Compound	System	Method	Remark	Result
gas-phase reaction AlMe2(OEt) → AlMe2(OH) + C2H4	-	PBE0-D3(BJ)	not checked against measurements	enthalpy change of the reaction at 298 K 65.0 kJ/mol; ΔS of reaction at T = 298 K and p = 1 bar 149 J/(mol K)
gas-phase reaction P(OtBu)3 + NH3 → P(NH2)(OtBu)2 + tBuOH	-	r2SCAN-D4//PBE0-D3(BJ)	not checked against measurements	enthalpy change of the reaction at 298 K 33.2 kJ/mol
gas-phase reaction SnBr4 + HF → SnFBr3 + HBr	-	CCSD(T)//PBE0-D3(BJ)	not checked against measurements	enthalpy change of the reaction at 298 K 49.1 kJ/mol
gas-phase reaction CoCp2 → CoCp + Cp	-	r2SCAN-D4//PBE0-D3(BJ)	not checked against measurements; a ground state's spin is unsure	molar reaction enthalpy at 298 K 388.5 kJ/mol
gas-phase reaction Ru(PhEt)(chd) → Ru(PhEt) + chd	PhEt: ethylbenzene, chd: 1,3-cyclohexadiene	r2SCAN+rVV10//PBE0-D3(BJ)	not checked against measurements	molar reaction enthalpy at 298 K 369.9 kJ/mol
gas-phase reaction InMe2(OiPr) + HF → InMe2F + iPrOH	-	r2SCAN-D4//PBE0-D3(BJ)	not checked against measurements	enthalpy change of the reaction at 298 K -47.1 kJ/mol
gas-phase reaction Bi(NEt2)3 + NH3 → Bi(NH2)(NEt2)2 + HNEt2	-	ωB97M-V//PBE0-D3(BJ)	not checked against measurements	enthalpy change of the reaction at 298 K 4.2 kJ/mol; Gibbs energy change on reaction at 298 K and 1 bar -11 kJ/mol; Gibbs energy change on reaction at 500 K and 1 bar -22 kJ/mol; Gibbs energy change on reaction at 700 K and 1 bar -34 kJ/mol
the gas-phase reaction SiF(CH3)3 → SiF(CH2)(CH3) + CH4	-	r2SCAN+rVV10//PBE0-D3(BJ)	not checked against measurements	molar reaction enthalpy at 298 K 239.0 kJ/mol
gas-phase reaction TaI5 + NH3 → TaI4(NH2) + HI	-	CCSD(T)//PBE0-D3(BJ)	not checked against measurements	enthalpy change of the reaction at 298 K 16.3 kJ/mol
the gas-phase silylation Si(OCH3)4 + SiH4 → CH3OSi(OCH3)(SiH3)OCH3 + CH3OH	-	ωB97M-V//ωB97X-D3(BJ)	not checked against measurements	ΔH of reaction at 298 K 140.9 kJ/mol; reaction Gibbs energy ΔrG at 100 °C and 1 bar 124.4 kJ/mol; reaction Gibbs energy ΔrG at 200 °C and 1 bar 119.7 kJ/mol; reaction Gibbs energy ΔrG at 300 °C and 1 bar 115.0 kJ/mol; reaction Gibbs energy ΔrG at 400 °C and 1 bar 110.2 kJ/mol
the gas-phase reaction TaH5 + H2O → TaH4(OH) + H2	-	ωB97M-V//PBE0-D3(BJ)	not checked against measurements	enthalpy change of the reaction at 298 K -193.1 kJ/mol; Gibbs energy change on reaction at 298 K and 1 bar -185 kJ/mol; Gibbs energy change on reaction at 500 K and 1 bar -181 kJ/mol; Gibbs energy change on reaction at 700 K and 1 bar -177 kJ/mol
gas-phase reaction P(NEt2)3 → P(NHEt)(NEt2)2 + C2H4	-	r2SCAN-D4//PBE0-D3(BJ)	not checked against measurements	enthalpy change of the reaction at 298 K 77.4 kJ/mol